First-principles data

Task: estimate the MACE-MPA-0 (machine-learned potential) result for Ta₂Se₃ [P2₁/m] ((100) biaxial strain, ε∥ = +2.4%, ε⊥ = 0).
Answer: softest optical mode frequency at q = 0 (negative if unstable) 58.47 cm^-1

Q: What does PBEsol+D3(BJ) give for zinc blende BeSe (external pressure of 10 GPa)?
A: The static dielectric constant ε0 is 7.3.

Task: estimate the SOGGA result for BAl₃P₃Sb [Amm2].
Answer: softest optical mode frequency at q = 0 (negative if unstable) 76.58 cm^-1

Task: estimate the r²SCAN result for MgZr3 [Pmm2].
Answer: volume per atom 22.9 Å³/atom

Task: estimate the GGA-PBEsol result for HfNbAsP [P-6m2].
Answer: volume per atom 17.5 Å³/atom

Q: What does r²SCAN give for Zn2Be3Te5 [I-4m2]?
A: The formation energy is -0.49 eV per atom.

Task: estimate the GGA-PBEsol result for Al₂AsSb [R3m].
Answer: second-order elastic constant C13 32.84 GPa, second-order elastic constant C33 120.6 GPa, second-order elastic constant C44 29.41 GPa, Poisson's ratio (Hill) 0.269, empirical-model Hv 5.031 GPa and longitudinal wave speed cL in a polycrystal 5.124 km s⁻¹

Task: estimate the HSE06+D3(BJ) result for SnPtS₄ [P3̄m1] (external pressure of 2 GPa).
Answer: calculated direct band gap 2.145 eV

Q: What does r2SCAN+SOC give for Mo₂Si [I4/mcm]?
A: The formation energy is -0.31 eV per atom.

Q: What does GGA-PBEsol give for Mg₂BeZnSe₄ [I4̄2m]?
A: The static dielectric constant ε0 is 8.5.

Task: estimate the GGA-PBEsol result for CoAuBi3 [P21/m] (+1% biaxial strain in the (001) plane).
Answer: softest optical mode frequency at q = 0 (negative if unstable) 31.63 cm^-1

Q: What does SevenNet-0 (machine-learned potential) give for Ti₂Mn₃Fe [R3̄m]?
A: The GH is 39.94 GPa, the E_VRH is 111.0 GPa, the second-order elastic constant C11 is 226.0 GPa, the second-order elastic constant C12 is 127.9 GPa, the second-order elastic constant C13 is 147.4 GPa and the second-order elastic constant C33 is 212.5 GPa.

Task: estimate the revPBE0+SOC result for Ba₂Ca₄HfO₈ [I4/mmm].
Answer: Debye temperature derived from elastic moduli 401.0 K

Q: What does GGA-PBEsol give for MgBe3H4F4 [C2]?
A: The mean electronic dielectric constant ε∞ is 2.099 and the long-wavelength index of refraction (isotropic average) is 1.449.

Q: What does r²SCAN give for SrLuAgSe₃ [Cmcm] (same cell size and shape as SrLaAgSe₃)?
A: The mean NN distance is 2.770 angstrom and the mean bond length between the Lu site and its 6 nearest neighbours is 2.950 angstrom.

Task: estimate the HSE result for In₃GaSbAs₃ [R3m].
Answer: calculated direct band gap 0.297 eV and hole conductivity effective mass (directional harmonic mean) 0.060 m_e